Computed values

With r2SCAN meta-GGA, we obtain for bromine-site selenium (SeBr) (5-fold site) in K2NiBr5 [P4/mmm] (sublattice concentration 1/20) (remark: doubtful) a lattice constant a of 7.141 Å and a lattice constant c of 5.050 Å. With HSE06 hybrid DFT, we obtain for a sheet of Hf3PtS8 a lattice constant a of 3.621 Å, a lattice constant b of 12.25 Å and a height between the outermost atoms of 3.002 Å. With DFT (PBEsol), we obtain for MnAu6Ag2 [C2/m] a lattice constant a of 9.110 Å, a lattice constant b of 3.999 Å, a lattice constant c of 8.655 Å, a density of 16.14 g/cm³, a mean distance to the nearest neighbour of 2.828 Å and a β of the conventional cell of 108.6 °. With r2SCAN meta-GGA, we obtain for titanium-site molybdenum (MoTi) in Ti3IrPdIn3 [P-6] (sublattice concentration 1/9) a lattice constant a of 7.397 Å, a lattice constant c of 3.009 Å, a mean distance from the doped site to its 12 nearest neighbours of 2.903 Å and a change in volume per atom of -0.366 %. With r2SCAN meta-GGA, we obtain for Sc2BiS [Pmmn] a lattice constant a of 3.926 Å, a lattice constant b of 6.561 Å, a lattice constant c of 7.006 Å, a density of 6.090 g/cm³, a mean distance to the nearest neighbour of 2.728 Å and a mean distance from Bi to its 6 nearest neighbours of 2.974 Å. Calculations on boron-site oxygen (OB) in Pd5Cu5B2 [F-43m] (sublattice concentration 1/4) with r2SCAN meta-GGA yield a lattice constant a of 10.55 Å, a mean distance from the doped site to its 6 nearest neighbours of 2.273 Å and a change in volume per atom of 1.046 %. With r2SCAN meta-GGA, we obtain for scandium-site titanium (TiSc) in ScRh3C [Pm-3m] (sublattice concentration 1/8) a lattice constant a of 4.065 Å, a mean distance from the doped site to its 12 nearest neighbours of 2.805 Å and a change in volume per atom of -0.311 %. Calculations on Cu7GaSi2 [I4/mmm] with r2SCAN meta-GGA yield a lattice constant a of 3.987 Å and a lattice constant c of 16.51 Å. With r2SCAN meta-GGA, we obtain for platinum-site silver (AgPt) (8-fold site) in YPt3As [I4mm] (sublattice concentration 1/15) a lattice constant a of 4.036 Å, a lattice constant c of 11.30 Å, a mean distance from the doped site to its 8 nearest neighbours of 2.758 Å and a change in volume per atom of 0.804 %. Calculations on Mn substituting for Si (site 1 of 2) in Pd2Si [P-62m] (5.56% Mn) with r2SCAN meta-GGA yield a lattice constant a of 6.482 Å, a lattice constant c of 3.516 Å, a mean distance from the doped site to its 9 nearest neighbours of 2.575 Å and a change in volume per atom of 0.799 %. With r2SCAN meta-GGA, we obtain for CaTiIr2Ge [I-4m2] a lattice constant a of 4.051 Å, a lattice constant c of 11.26 Å, a density of 9.796 g/cm³, a mean distance to the nearest neighbour of 2.655 Å and a shortest distance between two atoms of 2.534 Å. With HSE06 hybrid DFT, we obtain for Sn substituting for As in thortveitite-type Ca2As2O7 [C2/m] (1 in 6) a lattice constant a of 6.956 Å, a lattice constant b of 9.558 Å, a lattice constant c of 5.023 Å, a mean distance from the doped site to its 4 nearest neighbours of 1.956 Å and a change in volume per atom of 2.679 %. Calculations on antimony-site gold (AuSb) (next to 6 Se) in Sb2Se2Te [R3m] (sublattice concentration 1/14) with r²SCAN+rVV10 yield a lattice constant a of 4.082 Å, a lattice constant c of 29.71 Å, a mean distance from the doped site to its 6 nearest neighbours of 3.174 Å and a change in volume per atom of -1.240 %. With r²SCAN+rVV10, we obtain for manganese-site indium (InMn) (next to 3 Br and 3 Cl) in Mn2Cl2BrI [Cm] (sublattice concentration 1/8) a lattice constant a of 6.758 Å, a lattice constant b of 3.885 Å, a lattice constant c of 12.47 Å, a mean distance from the doped site to its 6 nearest neighbours of 2.798 Å and a change in volume per atom of 2.551 %. Calculations on germanium-site chromium (CrGe) in kesterite Cu2ZnGeS4 [I-4] (sublattice concentration 1/4) with r2SCAN meta-GGA yield a lattice constant a of 5.303 Å, a lattice constant c of 10.50 Å, a mean distance from the doped site to its 4 nearest neighbours of 2.244 Å and a change in volume per atom of -0.354 %. With r2SCAN meta-GGA, we obtain for NaSr2RuO6 [P21/c] a lattice constant a of 5.654 Å, a lattice constant b of 5.833 Å and a lattice constant c of 9.823 Å. Calculations on Ti substituting for Nb in PdNb2S6 [C2/m] (1 in 6) with r²SCAN+D3(BJ) yield a lattice constant a of 11.81 Å, a lattice constant b of 3.250 Å, a lattice constant c of 9.952 Å, a mean distance from the doped site to its 7 nearest neighbours of 2.485 Å and a change in volume per atom of -0.625 %. With r2SCAN meta-GGA, we obtain for Ti6N [C2/m] a lattice constant a of 5.114 Å, a lattice constant b of 8.861 Å and a lattice constant c of 4.752 Å. With r2SCAN meta-GGA, we obtain for nitrogen-site carbon (CN) in Al2NP [P-4m2] (sublattice concentration 1/8) a lattice constant a of 3.437 Å, a lattice constant c of 5.039 Å, a mean distance from the doped site to its 4 nearest neighbours of 1.985 Å and a change in volume per atom of 0.516 %. Calculations on Sr2AgZn [P4/mmm] with r2SCAN meta-GGA yield a lattice constant a of 3.904 Å and a lattice constant c of 7.713 Å. Calculations on NbNiGe [I4/mmm] with r2SCAN meta-GGA yield a lattice constant a of 3.635 Å and a lattice constant c of 12.95 Å. Calculations on CdZn3Si2O8 [Imm2] with r2SCAN meta-GGA yield a lattice constant a of 5.672 Å, a lattice constant b of 5.907 Å and a lattice constant c of 8.654 Å. Calculations on hafnium-site iron (FeHf) in t-HfO2 (Fe doping level: 12.5%) with HSE06 hybrid DFT yield a lattice constant a of 3.574 Å, a lattice constant c of 5.142 Å, a mean distance from the doped site to its 4 nearest neighbours of 1.848 Å and a change in volume per atom of -0.974 %. With r2SCAN meta-GGA, we obtain for CuGa5 [I4/mcm] a lattice constant a of 6.308 Å and a lattice constant c of 10.01 Å. Calculations on CuMo15N16 [P3m1] with r2SCAN meta-GGA yield a lattice constant a of 5.749 Å and a lattice constant c of 11.21 Å. With r2SCAN meta-GGA, we obtain for CuCd2GaSe4 [Fmm2] a lattice constant a of 8.261 Å, a lattice constant b of 8.265 Å, a lattice constant c of 11.83 Å, a density of 5.543 g/cm³, a mean distance to the nearest neighbour of 2.492 Å and a mean distance from Cd to its 4 nearest neighbours of 2.645 Å. Calculations on NiAs-type CoSb [P63/mmc] with r2SCAN meta-GGA yield a lattice constant a of 3.847 Å and a lattice constant c of 5.157 Å. When it is measured, a = 3.874, c = 5.198 Å (NiAs type). With DFT (PBEsol), we obtain for Cu substituting for Ag in Ag2SnSeTe2 [Cm] (1 in 12) a lattice constant a of 7.551 Å, a lattice constant b of 13.31 Å, a lattice constant c of 7.198 Å, a mean distance from the doped site to its 4 nearest neighbours of 2.523 Å and a change in volume per atom of -1.251 %. Calculations on In3AlAs2Sb2 [P3m1] with r2SCAN meta-GGA yield a lattice constant a of 4.391 Å, a lattice constant c of 14.52 Å, a density of 5.240 g/cm³, a mean distance to the nearest neighbour of 2.648 Å and a shortest distance between two atoms of 2.470 Å. Calculations on Cs2MgPb [Cmcm] with r2SCAN meta-GGA yield a lattice constant a of 12.27 Å, a lattice constant b of 9.163 Å and a lattice constant c of 6.984 Å. Calculations on Ti2TaRh3 [P4/mmm] with r2SCAN meta-GGA yield a lattice constant a of 2.926 Å, a lattice constant c of 10.54 Å, a density of 10.78 g/cm³, a mean distance to the nearest neighbour of 2.675 Å and a shortest distance between two atoms of 2.634 Å. Calculations on Ni substituting for Cu in AgCuIn4 [Cccm] (1 in 6) with r2SCAN meta-GGA yield a lattice constant a of 5.482 Å, a lattice constant b of 9.575 Å, a lattice constant c of 9.529 Å, a mean distance from the doped site to its 10 nearest neighbours of 2.800 Å and a change in volume per atom of -0.544 %.